{"formula": "NaZnSb", "sg": "P-6m2", "xc": "PBEsol", "incompressibility [GPa]": 30}
{"formula": "Sr2MgCu", "sg": "P4mm", "xc": "HSE06", "incompressibility [GPa]": 22}
{"formula": "SrZnSi", "sg": "No. 109", "xc": "PET-MAD-S 1.6 (machine-learned potential)", "incompressibility [GPa]": 54}
{"formula": "ordered Mg0.75Cd0.25Se", "sg": "No. 215", "xc": "PET-OMAD-S (machine-learned potential)", "incompressibility [GPa]": 47}
{"formula": "antifluorite sodium selenide", "xc": "PBEsol", "incompressibility [GPa]": 25}
{"formula": "BaPt3Cu2", "sg": "P6/mmm", "xc": "PET-OMat-S (machine-learned potential)", "incompressibility [GPa]": 118}
{"formula": "CsYIn2Br6", "sg": "No. 146", "xc": "HSE06", "incompressibility [GPa]": 11}
{"formula": "CaIn2P2", "sg": "No. 166", "xc": "PBEsol", "incompressibility [GPa]": 59}
{"formula": "SrCaMgPSb", "sg": "No. 36", "xc": "PET-MAD-S 1.6 (machine-learned potential)", "incompressibility [GPa]": 41}
{"formula": "ordered Sn0.125Si0.875C", "sg": "No. 216", "xc": "vdW-DF2", "incompressibility [GPa]": 174}
{"formula": "KRhSe2", "sg": "No. 164", "xc": "PBEsol", "incompressibility [GPa]": 59}
{"formula": "BaScGa", "sg": "No. 129", "xc": "HSE06", "incompressibility [GPa]": 34}
{"formula": "CrPt2", "sg": "No. 71", "xc": "SG4", "remark": "not the ground state; doubtful", "incompressibility [GPa]": 299}
{"formula": "CsHgBrCl2", "sg": "P21/m", "xc": "PBEsol", "incompressibility [GPa]": 9}
{"formula": "La2PtGe3", "sg": "No. 44", "xc": "PBEsol", "incompressibility [GPa]": 91}
{"formula": "RbBaSbCl6", "sg": "No. 149", "xc": "PBEsol", "incompressibility [GPa]": 11}
{"formula": "BaSrRhGe", "sg": "No. 160", "xc": "PET-MAD-S 1.6 (machine-learned potential)", "incompressibility [GPa]": 23}
{"formula": "In3Al2GaP6", "sg": "No. 12", "xc": "PBEsol", "incompressibility [GPa]": 93}
{"formula": "CaCoS2O8", "sg": "C2/m", "xc": "HISS", "incompressibility [GPa]": 65}
{"formula": "InGa3N3As", "sg": "P3m1", "xc": "PBEsol", "incompressibility [GPa]": 121}
{"formula": "tellurium", "sg": "No. 152", "case": "external pressure of 2 GPa", "xc": "r2SCAN", "incompressibility [GPa]": 34, "lab value": "Te (P3121) at ambient pressure: bulk modulus = 23 GPa (298 K, isothermal)"}
{"formula": "AgV4GaC2", "sg": "No. 187", "xc": "PBEsol", "incompressibility [GPa]": 184}
{"formula": "TlGa2AlAs4", "sg": "No. 121", "xc": "PET-OMAD-S (machine-learned potential)", "incompressibility [GPa]": 59}
{"formula": "AgGeNS", "sg": "No. 15", "xc": "r2SCAN", "incompressibility [GPa]": 36}